{"compound": "Co3Sc2Ge4", "space_group": "Cmce", "method": "r²SCAN", "N_3d(E_F) of Sc in states/(eV·Sc atom)": 0.41, "N_3d(E_F) of Co in states/(eV·Co atom)": 0.62, "N_4s(E_F) of Ge in states/(eV·Ge atom)": 0.017, "N_4p(E_F) of Ge in states/(eV·Ge atom)": 0.19}
{"compound": "La8GeP5", "space_group": "I-4", "method": "r2SCAN+rVV10", "N_5d(E_F) of La in states/(eV·La atom)": 1.31, "N_4f(E_F) of La in states/(eV·La atom)": 0.14, "N_4s(E_F) of Ge in states/(eV·Ge atom)": 0.012, "N_4p(E_F) of Ge in states/(eV·Ge atom)": 0.26, "N_3p(E_F) of P in states/(eV·P atom)": 0.14}
{"compound": "Ga2Ir2NiFeTi2", "space_group": "P-4m2", "method": "r²SCAN", "N_3d(E_F) of Ti in states/(eV·Ti atom)": 0.43, "N_3d(E_F) of Fe in states/(eV·Fe atom)": 0.56, "N_3d(E_F) of Ni in states/(eV·Ni atom)": 0.80, "N_5d(E_F) of Ir in states/(eV·Ir atom)": 0.35, "N_4s(E_F) of Ga in states/(eV·Ga atom)": 0.024, "N_4p(E_F) of Ga in states/(eV·Ga atom)": 0.21}
{"compound": "CaGa2Al", "space_group": "Cmcm", "method": "r²SCAN", "N_3d(E_F) of Ca in states/(eV·Ca atom)": 0.37, "N_4s(E_F) of Ga in states/(eV·Ga atom)": 0.070, "N_4p(E_F) of Ga in states/(eV·Ga atom)": 0.30, "N_3p(E_F) of Al in states/(eV·Al atom)": 0.14}
{"compound": "CuScGe", "space_group": "Pnma", "method": "r²SCAN", "N_3d(E_F) of Sc in states/(eV·Sc atom)": 0.40, "N_3d(E_F) of Cu in states/(eV·Cu atom)": 0.048, "N_4s(E_F) of Ge in states/(eV·Ge atom)": 0.004, "N_4p(E_F) of Ge in states/(eV·Ge atom)": 0.077}
{"compound": "FeTa3B7", "space_group": "Cmcm", "method": "r²SCAN", "N_5d(E_F) of Ta in states/(eV·Ta atom)": 0.35, "N_3d(E_F) of Fe in states/(eV·Fe atom)": 0.77, "N_2p(E_F) of B in states/(eV·B atom)": 0.081}
{"compound": "ZnAuMgCa", "space_group": "F-43m", "method": "r²SCAN", "N_3d(E_F) of Ca in states/(eV·Ca atom)": 0.74, "N_5d(E_F) of Au in states/(eV·Au atom)": 0.053, "N_3d(E_F) of Zn in states/(eV·Zn atom)": 0.004}
{"compound": "Ag3In4", "space_group": "P6/mmm", "method": "r²SCAN", "N_4d(E_F) of Ag in states/(eV·Ag atom)": 0.054, "N_5s(E_F) of In in states/(eV·In atom)": 0.14, "N_5p(E_F) of In in states/(eV·In atom)": 0.35}